First-principles data

At the DFT-r2SCAN level, a free-standing 2D crystal of monoclinic HfSSe in Cm, no. 8 (2-layer slab) shows a directionally averaged hole effective mass (harmonic mean) of 0.218 m₀.

According to PBE+D3(BJ), 1T-SSeSn has a directionally averaged hole effective mass (harmonic mean) of 0.690 m₀.

At the DFT (LDA) level, In2SeS in Pmn21 shows a directionally averaged hole effective mass (harmonic mean) of 0.244 m₀ and a highest Γ-point phonon frequency of the simulation cell of 296.4 cm-1.

According to DFT-r2SCAN, Al5P2As3 in Imm2 has a directionally averaged hole effective mass (harmonic mean) of 0.309 m₀.

According to DFT (LDA), tetragonal Au2WS4 (gold tungsten sulfide) in P-42m, no. 111 has a directionally averaged hole effective mass (harmonic mean) of 0.665 m₀.

According to rev-vdW-DF2, a free-standing 2D crystal of monoclinic F2H4N2Sn in C2/m, no. 12 (2-layer slab) (remark: doubtful) has a directionally averaged hole effective mass (harmonic mean) of 0.876 m₀.

According to mBJ, cubic Ca2ZrTiO6 (calcium zirconium titanium oxide) in Fm-3m, no. 225 has a directionally averaged hole effective mass (harmonic mean) of 1.512 m₀.

At the DFT-PBEsol level, monoclinic Ge3PbTe4 in Cm, no. 8 (remark: doubtful) shows a directionally averaged hole effective mass (harmonic mean) of 0.101 m₀.

At the optB88-vdW level, monoclinic Ge3S2Se2Sn in Pm, no. 6 shows a directionally averaged hole effective mass (harmonic mean) of 0.572 m₀.

At the DFT-PBEsol level, Mg2SnSiN4 in Pc shows a directionally averaged hole effective mass (harmonic mean) of 1.146 m₀.

According to r2SCAN+D3(BJ), monoclinic La2AlGaO6 (lanthanum aluminum gallium oxide) in C2/m, no. 12 (remark: doubtful) has a directionally averaged hole effective mass (harmonic mean) of 1.523 m₀.

According to DFT-PBE, orthorhombic Al3As2Ga2P3 in Imm2, no. 44 has a directionally averaged hole effective mass (harmonic mean) of 0.241 m₀, a Voigt–Reuss–Hill shear modulus of 45.17 GPa and an aggregate Young's modulus Y (VRH) of 112.5 GPa.

According to WC, rhombohedral AlInGa2O6 (aluminum indium gallium oxide) in R3, no. 146 (remark: doubtful) has a directionally averaged hole effective mass (harmonic mean) of 1.465 m₀.

According to PBEsol+D3, a sheet of orthorhombic Sb2Se3 in Pnma (1 layer) (remark: doubtful) has a directionally averaged hole effective mass (harmonic mean) of 0.688 m₀.

At the DFT-PBE level, tetragonal Ca2O8SeW in I-4, no. 82 (remark: doubtful) shows a directionally averaged hole effective mass (harmonic mean) of 4.596 m₀.

According to revPBE, β-yttrium pyrosilicate in C2/m, no. 12 has a directionally averaged hole effective mass (harmonic mean) of 2.644 m₀.

According to rVV10, monoclinic Se11Te in C2, no. 5 (remark: doubtful) has a directionally averaged hole effective mass (harmonic mean) of 0.270 m₀.

According to DFT-PBE, rhombohedral GeMg2O6Si in R3, no. 146 (remark: doubtful) has a directionally averaged hole effective mass (harmonic mean) of 2.312 m₀.

At the DFT-PBEsol level, Li4Zn4AsP3 in P-43m shows a directionally averaged hole effective mass (harmonic mean) of 0.196 m₀, a Voigt–Reuss–Hill shear modulus of 52.23 GPa, an aggregate Young's modulus Y (VRH) of 124.7 GPa, a highest Γ-point phonon frequency of the simulation cell of 408.8 cm-1, a LiZnP–LiZnAs mixing energy (F-43m endmembers as reference) of 3.629 meV atom⁻¹ and a Poisson's ratio (Hill) of 0.194.

At the RPBE+D3 level, a free-standing 2D crystal of tetragonal silicon disulfide (SiS2) in P42/nmc, no. 137 (layer count 1) shows a directionally averaged hole effective mass (harmonic mean) of 0.645 m₀.

According to DFT-r2SCAN, tetragonal Rb5Ca2As3 (rubidium calcium arsenide) in I4/mmm, no. 139 has a directionally averaged hole effective mass (harmonic mean) of 0.641 m₀, a Voigt–Reuss–Hill shear modulus of 12.88 GPa, an aggregate Young's modulus Y (VRH) of 32.09 GPa, an elastic tensor component C11 of 41.15 GPa, an elastic tensor component C12 of 14.26 GPa and an elastic tensor component C13 of 10.80 GPa.

At the DFT (LDA) level, ZrSn3S8 in C2/m (remark: doubtful: the gap is so narrow that the bands may be inverted) shows a directionally averaged hole effective mass (harmonic mean) of 0.561 m₀.

According to DFT-r2SCAN, tetragonal NaAgPdH4 (sodium silver palladium hydride) in I-4m2, no. 119 has a directionally averaged hole effective mass (harmonic mean) of 0.857 m₀.

At the revPBE+D3(BJ) level, In3GaAl2As6 in Pm shows a directionally averaged hole effective mass (harmonic mean) of 0.076 m₀.